Simulation summary

hexagonal Ir₃Ni (space group P-6m2), (11-20)-oriented surface, 4.0 Å thick; DFT (r2SCAN); density of states within about 0.2 eV of the Fermi energy: 1.663 states/eV per atom
orthorhombic TiCo₃Al₂ (space group Cmmm), (0 1 0)-oriented surface, 6.1 Å thick; DFT (PBEsol); density of states within about 0.2 eV of the Fermi energy: 0.775 states/eV per atom; maximum spin magnetic moment on a single atom: 0.000 μB
Sr2SnSb2 (space group P4/mbm); MS-B86bl (remark: doubtful); density of states within about 0.2 eV of the Fermi energy: 0.541 states/eV per atom
hexagonal HfPdSi (space group P-62m), (10-10)-oriented surface, 18.9 Å thick; OFR2; density of states within about 0.2 eV of the Fermi energy: 0.347 states/eV per atom
TiTaWAl, slab model of the (110) surface, ~12 Å thick, outermost Al replaced by Ga; DFT (r2SCAN); density of states within about 0.2 eV of the Fermi energy: 0.677 states/eV per atom
monoclinic Y₃RhNi (space group P2₁/m), (1 1 0)-oriented surface, 13.7 Å thick; GAM; density of states within about 0.2 eV of the Fermi energy: 0.919 states/eV per atom
MgLaYAl (space group F-43m), (110) surface, 10.6 Å film; DFT (PBEsol); density of states within about 0.2 eV of the Fermi energy: 0.869 states/eV per atom
tetragonal WCo₂Pt (space group I-4m2), (1 0 0)-oriented surface, 5.5 Å thick; DFT-LDA; density of states within about 0.2 eV of the Fermi energy: 1.645 states/eV per atom; degree of spin polarisation around EF: -37.98 %; maximum spin magnetic moment on a single atom: 1.421 μB
tetragonal YbCr₂Si₂ (space group I4/mmm), (1 0 0)-oriented surface, 5.6 Å thick; DFT (r2SCAN) (remark: 4f moments left out); density of states within about 0.2 eV of the Fermi energy: 0.502 states/eV per atom; degree of spin polarisation around EF: -21.26 %; maximum spin magnetic moment on a single atom: 3.639 μB
monoclinic Zr₂Ni₇ (space group C2/m); DFT (r2SCAN); density of states within about 0.2 eV of the Fermi energy: 0.826 states/eV per atom
trigonal PdPtGe (space group P3m1), (11-20)-oriented surface, 4.1 Å thick; DFT (r2SCAN) (remark: doubtful); density of states within about 0.2 eV of the Fermi energy: 0.591 states/eV per atom
hexagonal YCuZn (space group P-62m), (10-10)-oriented surface, 6.1 Å thick; hybrid DFT (HSE06); density of states within about 0.2 eV of the Fermi energy: 0.686 states/eV per atom
hexagonal CoSn₈ (space group P-62m); r2SCAN+rVV10; density of states within about 0.2 eV of the Fermi energy: 0.508 states/eV per atom
rhombohedral Ba₂PtCu (space group R3m), (11-20)-oriented surface, 4.4 Å thick; DFT (r2SCAN); density of states within about 0.2 eV of the Fermi energy: 0.876 states/eV per atom
Co3PtNi2 (space group P3m1), (11-20) surface, 7.7 Å film; DFT (PBEsol); density of states within about 0.2 eV of the Fermi energy: 1.200 states/eV per atom; degree of spin polarisation around EF: -70.24 %; maximum spin magnetic moment on a single atom: 1.992 μB
rhombohedral Ru₅Co (space group R32), (10-10)-oriented surface, 8.0 Å thick; hybrid DFT (HSE06); density of states within about 0.2 eV of the Fermi energy: 0.549 states/eV per atom; degree of spin polarisation around EF: 4.97 %; maximum spin magnetic moment on a single atom: 2.347 μB
tetragonal Au₂PdSn (space group I-4m2), (1 0 0)-oriented surface, 6.1 Å thick; HSE12s (remark: doubtful); density of states within about 0.2 eV of the Fermi energy: 0.318 states/eV per atom
Ni2HfGe2 (space group I4/mmm), (100) surface, 3.8 Å film; DFT (r2SCAN); density of states within about 0.2 eV of the Fermi energy: 0.619 states/eV per atom
La2AsTe (space group R-3m), (11-20) surface, 11.0 Å film; DFT (PBEsol); density of states within about 0.2 eV of the Fermi energy: 0.461 states/eV per atom
tetragonal Ti₄AuZn (space group P4/mmm), (1 1 0)-oriented surface, 8.5 Å thick; BLYP; density of states within about 0.2 eV of the Fermi energy: 1.540 states/eV per atom
Cr2Mn (space group P-3m1), (10-10) surface, 10.2 Å film; DFT (PBEsol); density of states within about 0.2 eV of the Fermi energy: 1.364 states/eV per atom
tetragonal Ag₄Cu (space group I4/m); DFT (r2SCAN); density of states within about 0.2 eV of the Fermi energy: 0.260 states/eV per atom
rhombohedral Sc₂Zr₃Zn₂ (space group R3m); DFT (PBEsol) (remark: doubtful: the average over energy may be far from the value at the Fermi level itself, and can even change the other way); density of states within about 0.2 eV of the Fermi energy: 0.623 states/eV per atom
tetragonal TaNb₉ (space group P4/mmm), (1 0 1)-oriented surface, 6.4 Å thick; hybrid DFT (HSE06); density of states within about 0.2 eV of the Fermi energy: 0.873 states/eV per atom